First-principles data

| formula | space group | case | functional | remark | result |
|---|---|---|---|---|---|
| AuCu3-type YIn3 | Pm-3m | - | HSE06 | not checked against measurements | ρ₀λ product (constant mean free path approximation) 11.2 ×10⁻¹⁶ Ω m² |
| 1,3-dimethylimidazol-2-ylidene adsorbed on Co(0001), with a full layer of H in fcc hollows | - | associative (non-dissociative) adsorption at 1.19 nm⁻² | r2SCAN+rVV10 | at best metastable, as a reacted form is lower in r2SCAN+rVV10; a bond of the surface opens | closest bonding distance of adsorbate C to surface Co 1.99 angstrom |
| amorphous mixed oxide of indium, gallium and zinc in the atomic proportions 2:1:2 | - | O atom (bonded to 1 In and 3 Zn; 3.13 Å from the defect) at an O vacancy holding two H (charge +2; as one H on metal and a hydroxyl; the missing O was bonded to 1 In, 1 Ga and 2 Zn; nearest metals Zn at 1.8 Å, Zn at 2.0 Å, Ga at 2.2 Å, In at 2.9 Å and Zn at 3.3 Å) | r2SCAN | not checked against measurements; a learned potential made the glass; without the cell's charged background, about 0.2 eV higher per unit of positive charge; with the core hole its sign may differ | initial-state O 1s core-level binding energy shift relative to the O average in the defect-free film 0.30 eV; O 1s BE shift (initial state only, same atom, defective minus pristine) 0.14 eV |
| 211 MAX phase AlNb₂C | - | no grain boundaries, completely diffuse surface scattering, orientation average | r2SCAN with spin–orbit coupling + a Boltzmann size-effect model | not checked against measurements; its bulk resistivity comes from a calculation that missed its lab check | 295 K resistivity of a 5 nm-thick film 52.5 μΩ cm; 295 K resistivity of a 10 nm-thick film 40.9 μΩ cm; 295 K resistivity of a 20 nm-thick film 34.7 μΩ cm; 295 K resistivity of a 50 nm-thick film 31.1 μΩ cm |
| c-silicon | - | Zn_Si-Cuᵢ, charge +1, spin 1, about C3v symmetry, nucleus: Cu with 1 Zn at 2.34 Å and 6 Si at 2.55 to 2.58 Å, part of the defect, 2.58 Å from the atom with the most spin | r2SCAN on HSE06 geometries | transition-metal guests' couplings missed their lab check; the ground state is unsure; probably depends on the cell's size; the orbital term is left out, and may be large | ⁶³Cu anisotropic HFCC T with A∥ = A_iso + 2T 3.66 MHz |
| yttrium-doped wurtzite GaN (16.7% of cation sites) | - | (0001) film, +3% epitaxial strain, one Ga₄₀Y₈N₄₈ SQS supercell | r2SCAN+rVV10 | - | Ga effective coordination number 4.0; mean bond length around Ga 1.984 angstrom; Y effective coordination number 4.1; mean bond length around Y 2.251 angstrom; N effective coordination number 3.7; mean bond length around N 2.005 angstrom |
| trimethylaluminum (TMA) adsorbed on clean W(110) | - | associative (non-dissociative) adsorption at 0.88 nm⁻² | r2SCAN+rVV10 | at best metastable, as a reacted form is lower in r2SCAN+rVV10 | closest bonding distance of adsorbate Al to surface W 2.69 angstrom; closest bonding distance of adsorbate C to surface W 2.56 angstrom; closest bonding distance of adsorbate H to surface W 2.18 angstrom; largest Al-C bond length change upon adsorption 0.058 angstrom; largest C-H bond length change upon adsorption 0.031 angstrom |
| freestanding Hf₀.₅Zr₀.₅O₂ membrane with (001) faces and 6 cation layers, derived from the polar oIII polymorph (Pca2_1) | - | polar axis c, Hf and Zr in alternate planes, 1×2 cell, with 2 × (OH⁻ added on the positive face and H⁺ added on the negative face), doped with 1 La for Hf and 1 interstitial H per 53 Å² cell, dopants in the outermost cation layer at the polarization's negative face | PBEsol on r2SCAN+rVV10 geometries | the same calculation in r2SCAN+rVV10 missed its lab check; includes a lasting rearrangement of the host with the dopants in the middle | La segregation energy with respect to the middle of the slab (negative values favour segregation) -1.871 eV per La |
| gas-phase ion-pair formation e⁻ + Rh(MeCp)(cod) → Rh(MeCp)⁻ + cod⁺ + e⁻ | - | cod: 1,5-cyclooctadiene | ωB97M-V//ωB97X-D3(BJ) | not checked against measurements; the double hybrid and the other functionals disagree | thermodynamic threshold (T = 0 K) 11.49 eV |
| iodine adatom on the silicon-terminated Mo₃Si(110) surface | - | - | rev-vdW-DF2 | - | shortest interfacial I–Si bond, adsorbate I to surface Si 2.71 angstrom; shortest interfacial I–Mo bond, adsorbate I to surface Mo 2.95 angstrom |
| amorphous In-Zn oxide (In:Zn = 1:3) | - | Zn atom (bonded to 4 O; 3.71 Å from the defect) at an O vacancy (charge 0; the missing O was bonded to 1 In and 3 Zn; nearest metals Zn at 1.8 Å, Zn at 1.8 Å, Zn at 1.8 Å, In at 2.2 Å and Zn at 3.1 Å) | HSE06 on r2SCAN geometries | such values missed their lab check; a learned potential made the glass; includes a lasting rearrangement of the glass | ⁶⁷Zn C_Q 22.1 MHz |
| MeSH adsorbed on α-cristobalite SiO2(101) with 4.9 single silanols per nm² | - | coverage 0.61 per nm², intact | r2SCAN+rVV10 | - | shortest O-H···S hydrogen bond length, from surface H to acceptor S 2.22 angstrom; largest S-C bond length change upon adsorption 0.005 angstrom; largest S-H bond length change upon adsorption 0.003 angstrom; largest C-H bond length change upon adsorption -0.001 angstrom |
| the gas-phase reaction PH2Et → PH3 + C2H4 | - | - | CCSD(T)//PBE0-D3(BJ) | not checked against measurements | reaction enthalpy at 298 K 96.7 kJ mol⁻¹ |
| GeSi₃ | P4̄m2 | Agᵢ defect, alloy with ordered site occupancies, growth conditions best suited to forming the defect, μ_Ag − μ_Ag(elemental) = 0 eV | r2SCAN with HSE06 band edges + a hydrogenic model with r2SCAN's band mass | a lower state may be missing; not checked against measurements | defect formation energy at the valence band maximum (q = 0) 2.75 eV |
| the gas-phase protolysis NbBr5 + HCl → NbBr4Cl + HBr | - | - | transition-state theory with Eckart tunneling on ωB97M-V//ωB97X-D3(BJ) | this method missed its lab check on rates | log10 of the per-collision reaction probability at 100 °C in the high-pressure limit -7.4; log10 of the per-collision reaction probability at 200 °C in the high-pressure limit -6.7; log10 of the per-collision reaction probability at 300 °C in the high-pressure limit -6.2; log10 of the per-collision reaction probability at 400 °C in the high-pressure limit -5.8 |
| gas-phase dissociative ionization e⁻ + CHF=CH → CHF + CH⁺ + 2 e⁻ | - | parent molecule: 2-fluorovinyl radical | ωB97M-V//ωB97X-D3(BJ) | not checked against measurements | thermodynamic threshold (T = 0 K) 16.97 eV |
| L10 ZnPd | P4/mmm | no grain boundaries, completely diffuse surface scattering, orientation average | r2SCAN + a Boltzmann size-effect model | not checked against measurements; its bulk resistivity comes from a calculation that missed its lab check | ρ(295 K) of a square wire, w = h = 5 nm 28.7 μΩ cm; ρ(295 K) of a square wire, w = h = 10 nm 16.5 μΩ cm; ρ(295 K) of a square wire, w = h = 20 nm 10.2 μΩ cm; ρ(295 K) of a square wire, w = h = 50 nm 6.45 μΩ cm |
| N(CH₃)₃ adsorbate on Mo(110) | - | - | rev-vdW-DF2 | this method missed its lab check on binding energies | ΔG_ads (harmonic approximation, 200 °C, 10 Pa) 0.08 eV; ΔG_ads (harmonic approximation, 300 °C, 10 Pa) 0.33 eV; ΔG_ads (harmonic approximation, 400 °C, 10 Pa) 0.57 eV |
| CuAu-I AlGaAs₂ | - | W_Al defect, ordered phase of the alloy | r2SCAN with HSE06 band edges | - | most positive stable charge 1 e; lowest stable defect charge state -1 e |
| amorphous HfO₂ with 6.7 OH groups/nm² | - | surface Hf atom (bonded to 6 O, and to P of the adsorbate; 3.3 Å below the adsorbate-free surface's top heavy atom) beside intact adsorbed PH3, 0.84 nm⁻² coverage | HSE06 ΔSCF on r2SCAN+rVV10 geometries | its lab check passed, but had no case like this; one small patch, and a learned potential made the glass; its calibration, in a metal, may not carry over; less sure for a transition metal in a compound | binding energy E_b of the hafnium 4f7/2 level with respect to the vacuum level of the surface without adsorbates (calibrated to one measured line) 20.74 eV |
| reaction Ru(Me-amd)2* + O* → Ru(CH3NC(CH2)NCH3)(Me-amd)* + OH* on Ru(10-11) | - | Me-amd: N,N'-dimethylacetamidinate | r2SCAN+rVV10//rev-vdW-DF2 | this method puts whole depositions too far uphill | reaction energy with each species adsorbed separately 0.05 eV |
| amorphous In-Ga-Zn oxide (In:Ga:Zn = 2:1:1) | - | O atom (neighbours Ga at 1.86 Å (which has 4 O), Ga at 1.92 Å (4 O), In at 2.12 Å (6 O), In at 2.62 Å (6 O); 2.42 Å from the defect) at interstitial H (charge -1; as H on metal; nearest metals Ga at 1.9 Å, In at 2.0 Å, Zn at 2.5 Å, In at 3.0 Å and In at 3.1 Å) | HSE06 on r2SCAN geometries | such values missed their lab check; a learned potential made the glass; usually not the lowest form at this charge; the sign means little, as η is near 1 | ¹⁷O QCC (C_Q) -2.37 MHz; η_Q 0.95 |
| amorphous SiOCN (hydrogen content 11 at.%, cell composition Si₄₀O₄₀N₁₈C₁₀H₁₄) | - | reaction Si-N + H2O → Si-OH + H-N of one molecule with one Si-N bond, at one 1.73 Å bond picked for a low transition state, with the attacked Si bonded to 2 O, 1 N and 1 C, and the leaving N to 3 Si at angles of 107° and 135° to the bond, before the molecule comes | r2SCAN+rVV10 | the glass is a bond-switching model | attacked-Si Bader charge 3.07 e; Bader effective charge of the departing N atom -2.31 e |
| hexagonal wurtzite Al₀.₆₇Sc₀.₃₃N with a cation-site Hf fraction of 2.08% and an anion-site C fraction of 2.08% | - | stress-free, Al₃₁Sc₁₆HfCN₄₇ SQS supercell, one configuration, monodomain | PBEsol | not checked against measurements | piezoelectric stress constant e33 2.97 C m⁻²; piezoelectric stress constant e31 -0.79 C m⁻²; piezoelectric stress constant e15 -0.22 C m⁻²; piezoelectric stress constant e31,f of a clamped thin film -3.07 C m⁻² |